Within PBEsol on HSE06 geometries, the point defect Mo_{Al} in AlN (charge 0, spin 1/2, about Cs symmetry, nucleus: Al with 4 N at 1.87 to 1.89 Å, 3.19 Å from the atom with the most spin, mean of 2 alike) (remark: the ground state is unsure) is found to have a ²⁷Al quadrupolar coupling constant of -1.92 MHz and a net spin within the atom's Voronoi cell of 0.005 electrons.

Zr_{Al}–C_{O} in corundum (Al₂O₃) (charge 0, spin 1/2, about C1 symmetry, nucleus: Al with 5 O at 1.87 to 2.05 Å and 1 C at 1.92 Å, 1.92 Å from the atom with the most spin) was studied in DD-PBE0 on HSE06 geometries, where its ²⁷Al quadrupolar coupling constant equals -12.9 MHz and its net spin within the atom's Voronoi cell equals 0.004 electrons.